Simulation summary

a-SiO₂ with 4.1 surface OH sites per nm², band of the twist of CH2 bonded to C and N (mixed with the umbrella of CH3 bonded to C; the higher in wavenumber of 2 such; one mode per cell) at the reacting site after the step O-H* + SiMe3(NEt2) → O-SiMe2(NEt2)* + CH4, 1.5 nm² surface cell / r2SCAN+rVV10 (remark: not checked against measurements; one small patch, and a learned potential made the glass; the product may have lower forms) / infrared intensity (per cell, field normal to the surface) 0.0 km/mol